DFT results

Ac$_4$Cu$_3$WO$_{12}$ (actinium copper tungsten oxide) (space group R$\bar{3}$c)
functional: r2SCAN+U
net magnetization: 0.00 μ_B/atom

SmNiO$_3$ (samarium nickel oxide) (space group R$\bar{3}$)
functional: HSE06
remark: 4f moments left out
net magnetization: 0.20 μ_B/atom

VCo3 (space group Pm-3m)
functional: r2SCAN
net magnetization: 0.46 μ_B/atom

SrLaMgTaO$_6$ (space group P2$_1$)
functional: r2SCAN+U, scaled to measurement
r²SCAN+U emission energy E$_{em}$ of Mn²⁺: 1.60 eV

AuGe16F31 (space group P1)
functional: r2SCAN+D4
density: 4.19 g/cm3

NdZnPO (space group R$\bar{3}$m)
functional: the study of doping limits (r2SCAN, against HSE06's band edges)
n-type Fermi-level pinning position below the conduction band edge: 0.41 eV
p-type dopability limit above the valence band edge: -0.58 eV

Cu$_6$Cd$_6$Al$_5$GeS$_{18}$ (space group Pm)
functional: r2SCANh
net magnetization: 0.00 μ_B/atom

Na2ZnNiO4 (space group C2/c)
functional: HSE06
calculated minimum direct band gap: 2.49 eV